Calculated properties

Compound; Space group; System; Method; Remark; Surface formation energy [J/m2]; experimental value
rhombohedral manganese chromium selenide (Mn3CrSe6); R-3; (11-23)-oriented surface; r2SCAN meta-GGA; perhaps lowered by a distortion; 0.41; -
trigonal lithium strontium vanadium fluoride (LiSrVF6); P-31c; (10-10)-oriented surface; r2SCAN meta-GGA; -; 0.47; -
orthorhombic niobium rhenium silicide (NbReSi); Ima2; (121)-oriented surface; r2SCAN meta-GGA; -; 2.60; -
tetragonal cadmium manganese telluride (Cd3MnTe4); I-42m; (103)-oriented surface; r2SCAN meta-GGA; -; 0.43; -
rhombohedral bismuth iron gallium oxide (Bi2FeGaO6); R3; (01-12)-oriented surface; r2SCAN+U; -; 0.76; -
beta-gallium monosulfide; -; (0001)-oriented surface; r2SCAN+rVV10; -; 0.13; -
orthorhombic TaGa2 intermetallic; Pnma; (012)-oriented surface; r2SCAN meta-GGA; -; 1.47; -
orthorhombic LiAsF6·H2O; Imma; (310)-oriented surface; r2SCAN+rVV10; -; 0.35; -
magnesium aluminum oxide spinel; -; (311)-oriented surface; r2SCAN meta-GGA; may be polar; 2.04; MgAl2O4 (spinel, Fd-3m): mean surface energy 1.8 J/m² (surface enthalpy, average over faces, derived indirectly, oxide melt solution calorimetry)
Ca2LaIr; Cmcm; (010) surface; r2SCAN+rVV10; -; 0.57; -
Y2In; P63/mmc; (10-12) surface; r2SCAN+rVV10; -; 1.27; -
monoclinic calcium manganese oxide (Ca2Mn3O8); C2/m; (100)-oriented surface; r2SCAN+U; -; 1.12; -